Calculated properties

When CNP2Ta4 (space group P-3m1, #164) is calculated with PET-OMat-S (machine-learned potential) (remark: without LO-TO splitting), the highest phonon wavenumber at q = 0 (without LO–TO splitting) is 618 cm^-1. We ran PET-MAD-S 1.6 (machine-learned potential) on ScTaAl4 (space group F-43m) (remark: without LO-TO splitting) and found that its highest phonon wavenumber at q = 0 (without LO–TO splitting) is 540 cm^-1.